Simulation summary

At the DD-r²SCAN level, germanium incorporated on the zinc sublattice in ZnSe (total magnetic moment 0 μB for q = +2 and 1 μB for q = +1) shows a transition level above valence band (+2/+1) of 1.24 eV and a transition level below conduction band (+2/+1) of 1.57 eV.

At the r2SCAN level, a pair made of titanium incorporated on the aluminum sublattice and hydrogen at an interstitial site in AlN (net spin moment: 0 μB for charge +2, 1 μB for charge +1, metastable defect configuration for charge +1) (remark: one charge is never the lowest (negative U); the pair isn't bound at some charges; this method missed its lab check) shows a transition level above valence band (+2/+1) of 2.73 eV and a transition level below conduction band (+2/+1) of 2.17 eV.

At the DD-r²SCAN level, a pair made of carbon incorporated on the aluminum sublattice and carbon incorporated on the oxygen sublattice in alpha-Al2O3 (charge-state-specific ground-state geometry) (remark: not checked against measurements) shows a transition level above valence band (-1/-3) of 6.89 eV, a pressure coefficient of the transition level's height above the valence band (-1/-3) of 37 meV/GPa and a pressure coefficient of the transition level's depth below the conduction band (-1/-3) of 13 meV/GPa.

At the DD-r²SCAN level, a pair made of scandium incorporated on the silicon sublattice and vanadium incorporated on the silicon sublattice in 4H-SiC [P63mc, hexagonal] (both defects at cubic (k) sites of the Si sublattice, net magnetic moment 1 μB at q = +1 and 0 μB at q = 0, not the lowest-energy form but a metastable one at q = 0) shows a transition level above valence band (+1/0) of 0.26 eV and a transition level below conduction band (+1/0) of 3.24 eV.

At the DD-RSH-CAM level, rhodium incorporated on the zinc sublattice in MgZnO2 [Pmc21, orthorhombic] (ordered phase of the alloy) (remark: less sure for a partly filled d or f shell; the host's gap may be too wide) shows a transition level above valence band (0/-1) of 5.61 eV and a transition level below conduction band (0/-1) of 0.12 eV.

According to DD-RSH-CAM, Cu on Ta's site in ferroelectric LiTaO3 [R3c] (remark: less sure for a partly filled d or f shell; a charge may not be stable; this method missed its lab check) has a transition level above valence band (-3/-4) of 6.34 eV and a transition level below conduction band (-3/-4) of 0.20 eV.

According to G0W0 from r²SCAN + r²SCAN relaxation energies, beryllium incorporated on the hafnium sublattice in HfZrO4 [P-1, triclinic] (ordered phase of the alloy) (remark: the host's gap may be too narrow; the carriers probably lie mostly on the host's atoms; not converged with the cell's size; not checked against measurements) has a transition level above valence band (+2/+1) of 1.32 eV.

According to DD-RSH-CAM, interstitial Ta in cubic La2O3 [Ia-3] (remark: a lower state may be missing; spin-orbit coupling matters here, and is left out; less sure for a partly filled d or f shell; r2SCAN misplaces the host's 4f levels; a charge may not be stable; the host's gap may be too wide; this method missed its lab check) has a transition level above valence band (+1/0) of 5.44 eV, a transition level below conduction band (+1/0) of 0.78 eV, a transition level above valence band (0/-1) of 5.48 eV and a transition level below conduction band (0/-1) of 0.73 eV.